hybrid DFT (HSE06) predicts that Br migration by the interstitial mechanism in theta-Al2O3 (space group C2/m) (path: the lowest for long-range travel along one line, charge +1) (remark: not checked against measurements) has a migration barrier Em of 0.36 eV, a migration volume (positive if pressure raises the barrier) of 1.8 Å³, a strain derivative of the migration barrier for biaxial strain in the (001) plane (tensile positive) of -182 meV/% and a strain coefficient of the migration energy under uniaxial tension along [100] of -51 meV/%.
optB86b-vdW on r2SCAN geometries predicts that Zn diffusion by exchange with a vacancy in RhSi (space group Pnma, #62) (replacing silicon, paired with a silicon vacancy, b the shortest and c the longest axis) (remark: not checked against measurements; activation energies built on it missed their lab check) has an Em along [010] of 0.74 eV, an upper limit on the migration energy for diffusion in all three dimensions of 1.72 eV and an E_saddle,max (solute hops) − E_min (solute–vacancy pair) of 0.63 eV.
DFT (r2SCAN) gives diffusion of the pair of substitutional Cl and a vacancy on Si sites along the Σ5 (210)[001] symmetric tilt grain boundary in fluorite NiSi2 (remark: not checked against measurements) an activation energy for migration along [001] of 2.42 eV, an activation energy for migration along [1-20] of 2.42 eV, a minimum migration barrier over directions, relative to the bulk value of 0.62 eV and a migration barrier in the easiest direction minus the bulk's, plus the segregation energy of -0.66 eV.
DFT (PBEsol) predicts that interstitial Mn (Mn_{i}) diffusion in cubic Y2O3 (path: the lowest for long-range travel, charge +2) (remark: not checked against measurements) has a migration barrier Em of 0.62 eV.
RPBE predicts that diffusion of the interstitial O along the coincidence interface of C54 TiSi2(001) with Ti-terminated TiN(111) (matched at 7:19 surface cells, rotated by 4.2°, TiN strained by -3.1% and -3.6%, with a the shortest axis and c the longest) (remark: the same calculation in r2SCAN missed its lab check; an idealized interface; the host has moments that may be an artifact; not relaxed in its magnetic state; the interface was relaxed in a higher electronic state) has an activation energy for migration along [110] of 1.65 eV, an activation energy for in-plane migration normal to [110] of 1.65 eV, a minimum migration barrier over directions, relative to the bulk value of 1.30 eV and a migration barrier in the easiest direction minus the bulk's, plus the segregation energy of -1.29 eV.
optB86b-vdW on r2SCAN geometries predicts that Os migration by the vacancy mechanism in Ru (space group P63/mmc) (on Ru's site, paired with a vacancy of Ru) (remark: not checked against measurements) has a migration barrier in all three dimensions of 2.60 eV, an E_saddle,max (solute hops) − E_min (solute–vacancy pair) of 2.60 eV and a binding energy of the solute–vacancy pair (positive values mean binding) of 0.02 eV.
DFT (PBEsol) gives diffusion of the pair of substitutional Al and a vacancy on Si sites along the (110) twin boundary in MnP-type NiSi (remark: not checked against measurements) an activation energy for migration along [001] of 1.83 eV, an activation energy for migration along [1-10] of 1.83 eV, a minimum migration barrier over directions, relative to the bulk value of 0.30 eV and a migration barrier in the easiest direction minus the bulk's, plus the segregation energy of -0.69 eV.
PBEsol on r2SCAN geometries predicts that K diffusion by exchange with a vacancy in WSi2 (space group I4/mmm, #139) (on the Si sublattice, in a pair with one Si vacancy) (remark: not checked against measurements; activation energies built on it missed their lab check) has a migration barrier within the (001) plane of 1.47 eV, an upper limit on the migration energy for diffusion in all three dimensions of 2.34 eV and an E_saddle,max (solute hops) − E_min (solute–vacancy pair) of 0.31 eV.
RPBE gives diffusion of the interstitial B along the Σ5 (310)[001] symmetric tilt grain boundary in fluorite CoSi2 (remark: not checked against measurements; a path might leave an antisite behind) an activation energy for migration along [001] of 1.50 eV and an activation energy for migration along [1-30] of 1.96 eV.
RPBE gives diffusion of the pair of substitutional Cl and a vacancy on Ni sites along the Σ7 (321)[-111] symmetric tilt grain boundary in CsCl-type NiAl (remark: not checked against measurements; a path might leave an antisite behind) an activation energy for migration along [-111] of 1.89 eV, an activation energy for migration along [1-45] of 2.15 eV, a minimum migration barrier over directions, relative to the bulk value of -0.69 eV and a migration barrier in the easiest direction minus the bulk's, plus the segregation energy of -2.29 eV.
PBEsol on r2SCAN geometries gives Mg diffusion by exchange with a vacancy in AlRh (space group Pm-3m, #221) (on the Rh sublattice, in a pair with one Rh vacancy) (remark: not checked against measurements; an upper bound; activation energies built on it missed their lab check) a migration barrier in all three dimensions of 3.68 eV and an E_saddle,max (solute hops) − E_min (solute–vacancy pair) of 1.51 eV.
optB86b-vdW on r2SCAN geometries gives Mg migration by the interstitial mechanism in Ti2AlC (space group P63/mmc) (remark: not checked against measurements) a migration barrier within the (001) plane of 0.19 eV, an upper limit on the migration energy for diffusion in all three dimensions of 7.19 eV and a transition-state solution energy of Mg, highest saddle, vs. elemental bulk Mg of 2.07 eV.
RPBE on r2SCAN geometries gives interstitial Zn (Zn_{i}) diffusion in TaN (space group P-6m2, #187) (remark: not checked against measurements) a migration barrier within the (001) plane of 2.47 eV, an upper limit on the migration energy for diffusion in all three dimensions of 4.14 eV and a transition-state solution energy of Zn, highest saddle, vs. elemental bulk Zn of 11.99 eV.
optB86b-vdW on r2SCAN geometries predicts that Rh diffusion by exchange with a vacancy in Cu (space group Fm-3m, #225) (on the Cu sublattice, in a pair with one Cu vacancy) (remark: not checked against measurements) has a migration barrier in all three dimensions of 1.17 eV, an E_saddle,max (solute hops) − E_min (solute–vacancy pair) of 1.17 eV and a binding energy of the solute–vacancy pair (positive values mean binding) of -0.01 eV.
RPBE predicts that diffusion of the interstitial H along the coincidence interface of RuAl(110) with N-terminated TiN(111) (periodic interface cell with 13:21 surface cells, 11.3° between the lattices, TiN strain 1.7% × -1.2%) (remark: the same calculation in r2SCAN missed its lab check; an idealized interface) has an activation energy for migration along [001] of 0.48 eV, an activation energy for migration along [1-10] of 0.48 eV, a minimum migration barrier over directions, relative to the bulk value of 0.29 eV and a migration barrier in the easiest direction minus the bulk's, plus the segregation energy of 0.04 eV.
RPBE on r2SCAN geometries predicts that Sb diffusion by exchange with a vacancy in AlV2C (space group P63/mmc, #194) (on the Al sublattice, in a pair with one Al vacancy) (remark: not checked against measurements; activation energies built on it missed their lab check) has a migration barrier within the (001) plane of 0.83 eV and an E_saddle,max (solute hops) − E_min (solute–vacancy pair) of 0.53 eV.
optB86b-vdW on r2SCAN geometries gives Ag migration by the interstitial mechanism in Nb (space group Im-3m) (remark: not checked against measurements; activation energies built on it missed their lab check) a migration barrier in all three dimensions of 0.19 eV.
optB86b-vdW on r2SCAN geometries predicts that Ir diffusion by exchange with a vacancy in W (space group Im-3m, #229) (on the W sublattice, in a pair with one W vacancy) (remark: not checked against measurements) has a migration barrier in all three dimensions of 1.64 eV, an E_saddle,max (solute hops) − E_min (solute–vacancy pair) of 1.09 eV and a binding energy of the solute–vacancy pair (positive values mean binding) of 0.70 eV.
RPBE predicts that V_{Ti}-mediated Ni_{Ti} diffusion in TiN (path: the lowest for long-range travel) (remark: not checked against measurements) has a migration barrier Em of 2.33 eV, a migration volume (positive if pressure raises the barrier) of 5.3 Å³, a dE_m/dε for in-plane biaxial strain, (001) plane (ε > 0 in tension, min. over orientations) of -190 meV/%, a strain derivative of the migration barrier for biaxial strain in the (001) plane (tensile positive), maximum over orientations of -101 meV/%, a min. dE_m/dε over orientations (uniaxial stress ∥ [100], tensile ε > 0) of -82 meV/% and a maximum strain derivative of the migration barrier over orientations, uniaxial stress along [100] (tensile strain positive) of -10 meV/%.
DFT (r2SCAN) gives diffusion of the Si vacancy along the coincidence interface of B20 CoSi(001) with O-terminated α-quartz SiO2(0001) (matched at 8:7 surface cells, rotated by 0°, SiO2 strained by 2.9% and 1.8%) (remark: this method missed its lab check; an idealized interface; the host has moments that may be an artifact; not relaxed in its magnetic state; r2SCAN probably overstates its magnetism; the interface was relaxed in a higher electronic state) an activation energy for migration along [100] of 1.79 eV, an activation energy for migration along [010] of 1.98 eV, a minimum migration barrier over directions, relative to the bulk value of 0.72 eV and a migration barrier in the easiest direction minus the bulk's, plus the segregation energy of -0.64 eV.
DFT (r2SCAN) predicts that Cr diffusion by exchange with a vacancy in NbB2 (space group P6/mmm, #191) (on the Nb sublattice, in a pair with one Nb vacancy) (remark: not checked against measurements; the ideal crystal is unstable in this method; activation energies built on it missed their lab check) has a migration barrier within the (001) plane of 5.43 eV, an upper limit on the migration energy for diffusion in all three dimensions of 8.25 eV and an E_saddle,max (solute hops) − E_min (solute–vacancy pair) of 2.81 eV.
DFT (r2SCAN) predicts that diffusion of the interstitial B in bulk Al3Sc (remark: this method missed its lab check) has a migration activation energy of 1.74 eV.
RPBE gives diffusion of the pair of substitutional Cl and a vacancy on Ru sites along the Σ5 (210)[001] symmetric tilt grain boundary in CsCl-type RuAl (remark: not checked against measurements) an activation energy for migration along [1-20] of 3.87 eV.
RPBE gives diffusion of the pair of substitutional S and a vacancy on Cu sites along the Σ5 (310)[001] symmetric tilt grain boundary in θ-CuAl2 (remark: not checked against measurements; the defect's lowest form includes an antisite, and might come apart; a lower path may exist) an activation energy for migration along [001] of 1.25 eV.